DFT results

| crystal | symmetry | case | functional | result |
|---|---|---|---|---|
| Ti2NbMo3N6 | #146 | boron at the nitrogen position (BN) (site 1 of 2), 1 in 24 | r2SCAN | near-Fermi-level density of states (DOS, window half-width ≈ 0.4 eV) 0.329 states/eV per atom |
| AlCu | #11 | (0 1 0) slab, 11.9 Å film | PBEsol | electron work function 4.74 eV |